crystal  space group  theory  remark  E_f [eV atom⁻¹]
U3WN8  Pm-3m  r2SCAN  doubtful  -1.04
Mo4Rh8Co3Ni  Cm  r2SCAN  -  -0.15